Simulation summary

rev-vdW-DF2 run on AuAl (Cmcm) finished: DOS within ~0.4 eV of EF = 0.257 states/eV per atom
PBEsol+SOC run on Pd₃Ni (0001) (P6₃/mmc, no. 194), 4.4 Å film finished: E_vac − EF = 5.24 eV